Within BEEF-vdW, Al4Co2Ru3Ta [Amm2, No. 38] is found to have a density of states within about 0.2 eV of the Fermi level of 0.346 states/eV per atom and a spin polarisation near the Fermi level of -1.12 %.

Pd4Zr6TiHf [I4mm, No. 107] was studied in PET-OMAD-S (machine-learned potential), where its transverse speed of sound in a polycrystal equals 1.973 km/s and its elastic Debye temperature equals 248.7 K.

A neutral V_Mg center in Pt9Mg2Sb [P4/mmm, No. 123] (24 atoms per supercell, pure elements as reference) was studied in PBEsol, where its formation energy equals 3.52 eV.

Within HSE06, a Bi_Ge center in GeSi7 [P-4m2, No. 115] (1 in every 4 substituted) is found to have a calculated widest gap near the Fermi level of 0.662 eV and a calculated gap between filled and empty levels of 0.000 eV.

the AlRbPH (11-20) surface [P6_3mc, No. 186] (9.9 Å slab) was studied in r2SCAN+rVV10, where its calculated smallest direct gap equals 1.863 eV.

AlCr4GeC2 [P-6m2, No. 187] was studied in PBEsol (remark: without LO-TO splitting), where its highest zone-center phonon equals 693 cm⁻¹.

Within B3PW91, an Au_Nb center in Nb2SrBa3O9 [P-3m1, No. 164] (1 in every 4 substituted) is found to have a calculated widest gap near the Fermi level of 3.888 eV and a calculated gap between filled and empty levels of 3.888 eV.

Within r2SCAN, an Ir_Pd center in L12 Cu3Pd [Pm-3m, No. 221] (1 in every 8 substituted) is found to have a lattice constant a of 3.671 Å, a mean distance from the doped site to its 12 nearest neighbours of 2.583 Å and a change in volume per atom of -0.098 %.

The (11-20) surface of Co3Zn [P-6m2] (7.5 Å film) was studied in r2SCAN, where its mean distance to the nearest neighbour equals 2.400 Å, its distance between the film's outermost nuclei equals 6.599 Å and its shortest distance between two atoms equals 2.359 Å.

Al4Ni [I4/mmm, No. 139] was studied in HSE06 (remark: doubtful: it includes the strain energy of another functional's geometry), where its formation energy equals -0.28 eV per atom.

the Ag4Mg2Sr (100) surface [I4/mmm, No. 139] (10.7 Å slab) was studied in PBEsol, where its work function equals 3.99 eV.

A Te_I center (site 1 of 3) in Rb4CsI5 [Immm, No. 71] (1 in every 15 substituted) was studied in PBEsol (remark: doubtful: two programs disagree under PBEsol), where its largest spin moment on one atom equals 0.750 μB.

A Ga_Sn center in Sn2Pb2Se3Te [Pmmm, No. 47] (1 in every 8 substituted) was studied in PBEsol (remark: doubtful), where its substitution energy equals 0.44 eV.

the Zn5NbZr4 (110) surface [P4/mmm, No. 123] (4.8 Å slab) was studied in r2SCAN, where its surface energy equals 1.82 J/m².

TlCs4Cl5 [I4, No. 79] was studied in PBEsol (remark: doubtful), where its hole mass (harmonic mean over directions) equals 2.020 m_e.

the AuFrI2Cl (100) surface [I4/mmm, No. 139] (4.1 Å slab) was studied in PET-MAD-S 1.6 (machine-learned potential), where its surface energy equals 0.19 J/m².